| Formula | Space group | System | Functional | Result | expt. |
|---|---|---|---|---|---|
| SnSiC2 | P-4m2 | -0.5% biaxial strain in the (100) plane | DFT-PBEsol | strain energy 0.879 meV atom⁻¹; average in-plane normal stress (+ tensile, − compressive) -2.100 GPa | - |
| anatase HfO2 | - | (001) biaxial strain, ε = -2% | DFT-PBE | lowest ω_opt(Γ) (< 0 if imaginary) 111.5 cm-1; average electronic part of the relative permittivity 4.064 | unstrained HfO2 (phase not stated): electronic permittivity = 4 (from refractive index squared) |
| SnGe3O8 | Cmmm | - | DFT-PBEsol | calculated minimum direct band gap 1.165 eV | - |
| SnSiO4 | F-43m | - | DFT-PBE | Poisson's ratio (Hill) 0.400; speed of sound (longitudinal, polycrystalline) 7.228 km s⁻¹; speed of sound (shear waves, polycrystal) 2.947 km s⁻¹; Debye temperature ΘD from the average sound velocity 350.3 K | - |